Computed values

At the HSE06 on r2SCAN geometries level, a Zn atom (bonded to 4 O; 2.94 Å from the defect) at an O vacancy holding one H (charge +1; as H on metal; the missing O was bonded to 1 In, 1 Ga and 1 Zn; nearest metals Ga at 1.6 Å, Zn at 2.1 Å, In at 2.5 Å, Zn at 3.0 Å and In at 3.6 Å) in InGaZnO4 (amorphous, low density, 5.24 g/cm³) (remark: such values missed their lab check; a learned potential made the glass) shows a quadrupole coupling C_Q of ⁶⁷Zn of 27.2 MHz.
At the LAK on r2SCAN geometries level, a Zn atom (bonded to 4 O at 1.87 to 2.13 Å) (the lower in coupling of 2 such) in In-Ga-Zn oxide (amorphous, 1:1:4 metal atomic ratio) (quenched sample no. 2, free of defects) (remark: such values missed their lab check; a learned potential made the glass) shows a quadrupole coupling C_Q of ⁶⁷Zn of -31.1 MHz.
At the HSE06 on r2SCAN geometries level, a Zn atom (bonded to 4 O; 2.06 Å from the defect) at an O vacancy (charge +2; the missing O was bonded to 1 Ga and 3 Zn; nearest metals Zn at 2.1 Å, Ga at 2.3 Å, Zn at 2.5 Å, Zn at 2.6 Å and Zn at 3.1 Å) in amorphous In-Ga-Zn oxide (In:Ga:Zn = 1:3:6) (remark: such values missed their lab check; a learned potential made the glass; includes a lasting rearrangement of the glass) shows a quadrupole coupling C_Q of ⁶⁷Zn of 30.1 MHz.
According to r²SCAN, a Zn atom (bonded to 4 O; 2.64 Å from the defect) at interstitial H (charge -1; as H on metal; nearest metals Zn at 1.6 Å, Zn at 1.7 Å, Zn at 2.6 Å, Zn at 2.6 Å and Zn at 2.8 Å) in amorphous indium zinc oxide with an atomic In:Zn ratio of 1:3 (remark: such values missed their lab check; a learned potential made the glass; usually not the lowest form at this charge; includes a lasting rearrangement of the glass) has a quadrupole coupling C_Q of ⁶⁷Zn of 16.1 MHz and a field-gradient asymmetry η of 0.75.